Calculations on TiWAlC (space group #187) (P-6m2-ordered, unlike-pair fraction 0%) with LDA yield a ρ of 8.593 g/cc, an average distance from each atom to its closest neighbor of 2.261 Å, a lattice parameter a of 2.999 Å and a unit cell dimension c of 26.86 Å.
Calculations on Na4VSiF12 (space group #166) with PBEsol yield a net spin moment of 0.06 μB/atom.